{"compound": "PbS (lead(II) sulfide)", "space_group": "Cmcm", "method": "rev-vdW-DF2", "onset of strong absorption (10 per μm) [eV]": 1.629, "reflectance at 589 nm [%]": 46.06, "refractive index at 589 nm": 4.918, "refractive index at 193 nm": 0.860, "extinction coefficient at 193 nm": 1.915, "lab value": "PbS (Fm-3m): refractive index = 4.2 (mean over infrared transmission region)"}
{"compound": "GeSe2", "space_group": "I-42d", "system": "+2.4% biaxial strain in the (001) plane", "method": "DFT-PBEsol", "hole mass (harmonic mean over directions) [m_e]": 0.410, "energy relative to the unstrained cell [meV/atom]": 0.516, "mean in-plane stress, positive in tension [GPa]": 0.239}
{"compound": "C6H6In2F2O4", "space_group": "P-1", "system": "at 1 GPa", "method": "r2SCAN+D3(BJ)", "volume [Å³ per atom]": 10}
{"compound": "MgCd2Zn4Te7", "space_group": "R3m", "system": "+0.75% biaxial strain in the (0001) plane", "method": "DFT-HSE06", "computed smallest direct gap [eV]": 1.758}